{"formula": "Ba₂MgAu₃Ge₄", "sg": "P-4m2", "xc": "r2SCAN", "NN Au–Ge separation [Å]": 2.65, "NN Mg–Ge separation [Å]": 2.74, "NN Ba–Ge separation [Å]": 3.49}
{"formula": "ScMgAuSn", "sg": "Pmmm", "xc": "r2SCAN", "NN Mg–Au separation [Å]": 2.98, "NN Sc–Sn separation [Å]": 2.98}
{"formula": "CaSbS₂Br", "sg": "C2/m", "xc": "r2SCAN+rVV10", "NN Sb–S separation [Å]": 2.48, "NN Ca–S separation [Å]": 2.77, "NN Ca–Br separation [Å]": 2.84}
{"formula": "Li₃Tl₃MgCl₈", "sg": "R-3m", "xc": "r2SCAN+rVV10", "NN Mg–Cl separation [Å]": 2.52, "NN Li–Cl separation [Å]": 2.57, "NN Tl–Cl separation [Å]": 3.14}
{"formula": "La₂GeSi₂", "sg": "Cmcm", "xc": "r2SCAN", "minimum Si–Si interatomic distance [Å]": 2.34, "NN Ge–Si separation [Å]": 2.55, "NN La–Si separation [Å]": 3.13}
{"formula": "VSbO₄", "sg": "Pnna", "xc": "r2SCAN", "NN V–O separation [Å]": 1.66, "NN Sb–O separation [Å]": 2.02}
{"formula": "Rb₄H₂ClF", "sg": "P2/m", "xc": "r2SCAN+rVV10", "NN Rb–H separation [Å]": 2.90, "NN Rb–F separation [Å]": 2.91, "NN Rb–Cl separation [Å]": 3.14}
{"formula": "AgGa8Al6", "sg": "P-3", "xc": "r2SCAN", "NN Ga–Al separation [Å]": 2.63, "NN Ag–Al separation [Å]": 2.67}
{"formula": "C₁₅H₅BBr₂Cl₄F₂N₂O", "sg": "P-1", "xc": "r2SCAN+rVV10", "NN C–Br separation [Å]": 1.85}
{"formula": "ScMoO₄Br", "sg": "C2/m", "xc": "r2SCAN", "NN Mo–O separation [Å]": 1.76, "NN Sc–O separation [Å]": 2.07, "NN Sc–Br separation [Å]": 2.69}
{"formula": "Ba₃Pt₄Sn₄", "sg": "I-43m", "xc": "r2SCAN", "NN Pt–Sn separation [Å]": 2.62, "NN Ba–Pt separation [Å]": 3.45}
{"formula": "CaMgCu2Ge2", "sg": "P-3m1", "xc": "r2SCAN", "NN Cu–Ge separation [Å]": 2.44, "NN Mg–Cu separation [Å]": 2.74, "NN Ca–Ge separation [Å]": 3.10}
{"formula": "Hf₂ZrPd₂Cu₂As₄", "sg": "Pm", "xc": "r2SCAN", "NN Cu–As separation [Å]": 2.38, "NN Pd–As separation [Å]": 2.49, "NN Hf–As separation [Å]": 2.63, "NN Zr–As separation [Å]": 2.73}
{"formula": "YBiS₃", "sg": "P2₁/m", "xc": "r2SCAN+rVV10", "NN Bi–S separation [Å]": 2.61, "NN Y–S separation [Å]": 2.70}
{"formula": "GdMgNi4", "sg": "F-43m", "xc": "r2SCAN", "minimum Ni–Ni interatomic distance [Å]": 2.43, "NN Mg–Ni separation [Å]": 2.88, "NN Gd–Ni separation [Å]": 2.89}
{"formula": "SrPt5Sb2", "sg": "Immm", "xc": "r2SCAN", "NN Pt–Sb separation [Å]": 2.57, "NN Sr–Pt separation [Å]": 3.36}